1. a single Re adatom on Cu(100): r2SCAN+rVV10 (remark: functionals disagree on its spin) distance to the nearest Cu atom (at the easiest hop's saddle) 2.40 Å, height above the clean surface's outermost atom (at the easiest hop's saddle) 1.91 Å, Bader charge (at the easiest hop's saddle) 0.13 e, magnitude of its Hirshfeld spin moment (at the easiest hop's saddle) 4.18 μB
2. W monomer on Ta(110) with a quarter of the first-layer atoms replaced by Cu: r2SCAN+rVV10 (remark: the added element's arrangement is assumed) distance to the nearest Cu atom (at its lowest site) 2.46 Å, height above the clean surface's outermost atom (at its lowest site) 1.33 Å, Bader charge (at its lowest site) -0.53 e, magnitude of its Hirshfeld spin moment (at its lowest site) 0.00 μB